Crystal & Space group & Case & Method & Remark & Result \\
\hline
cubic AgCuLaY & F$\bar{4}$3m & - & PET-OMAD-S (machine-learned potential) & without LO-TO splitting & top optical phonon 128 cm-1 \\
monoclinic TiV$_{5}$ & C2/m & (110) facet, 3.6 Å slab & PBEsol & - & work function 4.09 eV \\
monoclinic La$_{3}$O$_{6}$Y & Cm & - & PBEsol & - & density 6.530 g/cm³; mean distance to the nearest neighbour 2.326 Å; lattice constant a 13.63 Å; lattice constant b 3.860 Å; lattice constant c 6.642 Å; β of the conventional cell 118.9 ° \\
GaSe & P-6m2 & Bi substituting for Ga (site 1 of 2), 1 in 16 & r²SCAN+D3(BJ) & - & lattice constant a 3.776 Å; lattice constant c 16.18 Å; mean distance from the doped site to its 4 nearest neighbours 2.796 Å; change in volume per atom 1.884 % \\
O$_{2}$Pb & - & (110) thin film, thickness ≈ 9 Å, Se substituted for the outermost O & optB88-vdW & - & ionization energy 6.43 eV \\
monoclinic Mo$_{4}$V & C2/m & (001) facet, 8.0 Å slab & PET-MAD-S 1.6 (machine-learned potential) & - & surface energy 3.42 J/m2 \\
D03 Mg$_{3}$Y & - & - & mBEEF & - & density of states within about 0.4 eV of the Fermi level 0.420 states/eV per atom \\
trigonal HfMoN$_{4}$Zr$_{2}$ & P3m1 & C incorporated on the N sublattice (next to 3 Hf and 3 Mo), 1/16 substitution & PET-MAD-S 1.6 (machine-learned potential) & - & substitution energy 0.86 eV \\
cubic CSb$_{2}$Ti$_{6}$ & Fm$\bar{3}$m & (101) facet, 19.1 Å slab & HISS & - & work function 4.14 eV \\
tetragonal PdSn$_{4}$ & P4/nbm & (101) facet, 8.5 Å slab & v2-sregTM & - & work function 4.23 eV \\
rhombohedral AuCNb$_{2}$ & R3m & (11$\bar{2}$0) facet, 6.2 Å slab & r2SCAN & - & density of states within about 0.2 eV of the Fermi level 0.470 states/eV per atom \\
tetragonal Ga$_{4}$Mo$_{2}$Zr & I4/mmm & - & PBEsol & - & elastic constant C33 320.6 GPa; elastic constant C44 49.52 GPa; highest zone-centre vibration of the computed cell 307.4 cm⁻¹; Poisson's ratio (Hill average) 0.296; longitudinal speed of sound in a polycrystal 5.649 km/s; transverse speed of sound in a polycrystal 3.039 km/s \\
Pt6Ni5P & Immm & Pd substituting for Ni (site 3 of 3), 10% Pd & r2SCAN & - & density of states within about 0.4 eV of the Fermi level 0.816 states/eV per atom; spin polarisation near the Fermi level -55.42 %; net spin moment of the cell 10.72 μB; largest spin moment on one atom 1.095 μB \\
tetragonal BaScSi & P4/nmm & (101) facet, 8.0 Å slab & TM & - & density of states within about 0.2 eV of the Fermi level 1.010 states/eV per atom \\
RbTlIn2I2Cl2 & P2/m & - & PBEsol & - & mean electronic relative permittivity 4.840; long-wavelength refractive index (mean over directions) 2.200 \\
monoclinic HfS$_{4}$W & P2$_{1}$ & (100) facet, 16.9 Å slab & PBEsol & - & mean distance to the nearest neighbour 2.420 Å; distance between the film's outermost nuclei 16.72 Å; shortest distance between two atoms 2.277 Å \\